First-principles data

Q: What does PBEsol give for the (0001) surface plane of Ga3Ni2 (P-3m1, no. 164) (d_slab = 4.9 Å)?
A: The DOS within ~0.2 eV of EF is 0.574 states/eV per atom.

Task: estimate the PBE result for the (110) surface of Heusler TiFe2Sn (Fm-3m) (6.3 Å film) (remark: doubtful).
Answer: DOS within ~0.2 eV of EF 1.445 states/eV per atom

Task: estimate the LDA result for a freestanding sheet of W4As3Te2I3 (Pm, no. 6) (1-layer).
Answer: DOS within ~0.2 eV of EF 0.434 states/eV per atom

Q: What does r2SCAN give for B20 RhGe (P213) (remark: doubtful)?
A: The DOS within ~0.2 eV of EF is 0.195 states/eV per atom.